* Mo (space group Im-3m), +1.5% shear strain between [110] and [001]: r2SCAN ρ(300 K) 5.4 uOhm cm [experiment: unstrained Mo (Im-3m): resistivity 5.03 μΩ cm (273 K, ideal part, residual resistivity excluded)]
* Ti2Ag (space group I4/mmm, no. 139): PBEsol ρ(300 K) 24.3 uOhm cm
* TiMo3 (space group P4/mmm, no. 123): r2SCAN ρ(300 K) 7.4 uOhm cm
* α-Ti (space group P63/mmc, no. 194), pressure: 1.5 GPa: PBEsol ρ(300 K) 50.4 uOhm cm [experiment: Ti (P63/mmc) at ambient pressure: resistivity 42 μΩ cm (bulk)]
* beta-LiAl: PBEsol (remark: doubtful) ρ(300 K) 34.8 uOhm cm [experiment: resistivity 10 μΩ cm (NaTl type, approximate value)]
* Ti2CSn MAX phase (space group P63/mmc, no. 194), [0001] axis strained uniaxially by +1%: PBEsol ρ(300 K) 13.9 uOhm cm
* fluorite-type CoSi2 (space group Fm-3m, no. 225): r2SCAN ρ(300 K) 8.9 uOhm cm [experiment: resistivity 15 μΩ cm (single crystal, 298 K, high residual resistivity from defects)]
* TaWC2 (space group P-6m2, no. 187): PBEsol ρ(300 K) 30.8 uOhm cm